DFT results

## bare Mo(110) against ZrO2(-111) (monoclinic, hydroxylated, 4.5 bridging OH per nm²), initial uptake of MoCl5 after the inhibitor pyridine (100 Pa; a layer with a one-molecule gap in each cell wherever it stays), precursor gas at 10 Pa
transition-state theory on optB88-vdW//r2SCAN+rVV10 (no better than guessing on published processes) results
remark: r2SCAN+rVV10 missed its lab check on sticking probabilities; first steps on ideal surfaces, not a film's selectivity; this approach missed its lab check on selectivity; uptake on Mo(110) may be too high; uptake on ZrO2 may be too high
log10 of the uptake rate ratio of Mo(110) to ZrO2 at 250 °C: 0.0
log10 of the uptake rate ratio of Mo(110) to ZrO2 at 400 °C: -0.1